Simulation summary

vanadium dioxide [I4/m, #87]
functional: hybrid DFT (HSE06)
ε_∞: 5.25
refraction index: 2.29
Δn: 0.091
below-gap reflectance: 0.154
electronic polarizability: 5.05 Å³ per formula unit
experiment: VO2 (P21/c): electronic permittivity 9.7, refractive index 2.76 (at 3400 nm)

cubic potassium fluorosilicate [Fm-3m, #225]
functional: DFT (r2SCAN)
root-mean-square displacement of K along one axis at 298 K: 0.143 Å
root-mean-square displacement of Si along one axis at 298 K: 0.121 Å
root-mean-square displacement of F along one axis at 298 K: 0.158 Å

rubidium calcium carbonate fluoride [P-62m, #189]
functional: DFT (r2SCAN)
elastic tensor component C11: 104 GPa
elastic tensor component C12: 44.8 GPa
elastic tensor component C13: 22.9 GPa
elastic tensor component C33: 109 GPa
elastic tensor component C44: 16.2 GPa

LFP [Pnma, #62]
functional: r²SCAN+U
mean onsite force constant of the lithium atoms: 48 N/m
mean onsite force constant of the iron atoms: 162 N/m
mean onsite force constant of the phosphorus atoms: 1005 N/m
mean onsite force constant of the oxygen atoms: 329 N/m

InAlSb2 [I-42d, #122]
functional: HSE06 + spin-orbit coupling
intrinsic a-axis thermopower at 600 K: -558 uV/K
intrinsic a-axis thermopower at 900 K: -376 uV/K
Seebeck coefficient S_c of the undoped material at 600 K: -512 uV/K
Seebeck coefficient S_c of the undoped material at 900 K: -311 uV/K

Y4PtGa12 [Im-3m, #229]
functional: PBEsol + spin-orbit coupling
Tc with μ* = 0.10: 0.00 K
Tc with μ* = 0.16: 0.00 K

Ca2MgCrN4 [Pmn21, #31]
functional: DFT (r2SCAN)
powder SHG coefficient: 4.82 pm/V
maximum SHG coefficient d for parallel pump and harmonic polarizations: 10.3 pm/V
Miller's delta: 0.055 pm/V

Zr4GaN2 [Cmcm, #63]
functional: DFT (r2SCAN)
ħω_p,a: 4.6 eV
b-axis plasma energy: 2.3 eV
plasma frequency ω_p along c: 2.3 eV